First-principles data

Task: estimate the r²SCAN result for Tl3TaS4 in I-43m.
Answer: net spin moment 0.00 μB/atom

Q: What does r²SCAN+rVV10 give for orthorhombic disilver sulfate in Fddd?
A: The net spin moment is 0.00 μB/atom.

Q: What does r²SCAN+rVV10 give for BaCdGeSe4 in Ama2?
A: The net spin moment is 0.00 μB/atom.

Q: What does r²SCAN+rVV10 give for Pd6SnBi2 in Pnma?
A: The net spin moment is 0.00 μB/atom.

Task: estimate the r²SCAN result for PrZn2Ga2 in I4/mmm (remark: 4f moments left out).
Answer: net spin moment 0.00 μB/atom

Q: What does HSE give for BaCu2SiS4 in I222?
A: The net spin moment is 0.00 μB/atom.

Task: estimate the HSE06+D3 result for LaTeCl in Pnma.
Answer: net spin moment 0.00 μB/atom

Task: estimate the r²SCAN result for GeSi7 in R-3m.
Answer: net spin moment 0.00 μB/atom